Computed values

HSE06 gives O-deficient orthorhombic Pca2_1 HfO2 with uncompensated vacancies on 6.25% of the O sites (cell and ions relaxed to zero stress, Hf32O60 cell, single-domain state, 1 along the long axis, 3 along P measured from the fluorite phase) (remark: not checked against measurements) an elastic stiffness constant C44 of 98 GPa, an elastic stiffness constant C55 of 91 GPa and an elastic stiffness constant C66 of 134 GPa. RPBE predicts that Ag dopant at the fcc-Cu Σ19[1-10](331) STGB (solute coverage of one atom per 1.11 nm²) (remark: only its sign in r2SCAN was checked against measurements) has a Δ(2γ_int) per solute atom in the Rice-Wang model, solute at its most stable site on either fracture surface (negative = embrittling) of -0.40 eV. r2SCAN-D4//ωB97X-D3(BJ) predicts that the O⁻ + RuF⁺ ion-pair channel of gas-phase RuOF under electron impact (remark: not checked against measurements; a ground state's spin is unsure) has a thermochemical threshold Eth(0 K) of 12.03 eV. HSE06-D3(BJ)//r2SCAN+rVV10 gives the reaction [C2H3O2]* + RuCp2 → C5H5* + [C2H3O2]Ru(C5H5) (RuCp2 = bis(cyclopentadienyl)ruthenium) at a full inhibitor layer of acetic acid (bound by AcOH + NH2* → C2H3O2* + NH3; 4.3 per nm²) on a-Si3N4 with 4.3 NH2/nm² and 4.3 NH/nm² (1.16 nm² supercell) (remark: not checked against measurements; from a constrained structure, not a true saddle; its edge-sharing tetrahedra may be unusually reactive; one patch of a glass that a learned potential made; the slab has a lower form) an energy of the transition state with respect to the separated reactants of 4.27 eV and a reaction barrier from the adsorbed state of 5.08 eV.